Task: estimate the PBEsol ΔSCF on r2SCAN+rVV10 geometries result for a Cl atom (bonded to Si; one of 3 alike) of intact adsorbed Si2Cl6 on non-crystalline HfO₂ carrying 6.7 OH per nm² of surface (coverage 0.84 per nm²) (remark: not checked against measurements; one small patch, and a learned potential made the glass; at best metastable, as a reacted form is lower).
Answer: core-level Cl 2p3/2 binding-energy shift (relative to Cl bonded to Si in gaseous Si2Cl6) -2.59 eV

Task: estimate the RPBE//r2SCAN+rVV10 result for the reaction O-InMe2* + H2O2 → O-InMe(OMe)* + H2O (oxidant's insertion; following O-H* + InMe3 → O-InMe2* + CH4; the grafted In is bonded to one O and one OH of the surface) on α-cristobalite SiO₂(101) with a single-silanol surface concentration of 4.9 × 10¹⁴ cm⁻² (1.63 nm² cell) (remark: not checked against measurements).
Answer: adsorption energy before reaction (negative if bound) -0.33 eV and reaction energy (from the separated reactants to the separated products, at the best site found) -3.05 eV